First-principles data

- Ag4Bi2Sb2TeSe7 (P2/m), far pair: PET-OMAD-S+D3(BJ) (machine-learned potential) interaction energy of the pair (negative for attraction) 0.051 eV
- BaMg5Ga2 (Immm): DFT-PBEsol lowest optical phonon at the zone centre (negative if imaginary) 72.98 cm⁻¹
- Cu2ZrS3 (P21/m): MACE-MPA-0+D3(BJ) (machine-learned potential) (remark: doubtful: the cell is unstable against strain in DFT) shear modulus (Hill average) 32.12 GPa, Young's modulus (Hill average) 82.05 GPa, Poisson's ratio (Hill average) 0.277
- AlRu4Ta3 (R-3m, no. 166): DFT-HSE06 density of states within about 0.2 eV of the Fermi level 0.580 states/eV per atom